Computed values

A neutral Ir vacancy defect (Vac_Ir) in Ir₂SrB₂ (Fddd) (30-atom cell) was studied in r2SCAN meta-GGA, where its DOS within ~0.4 eV of EF equals 0.226 states/eV per atom.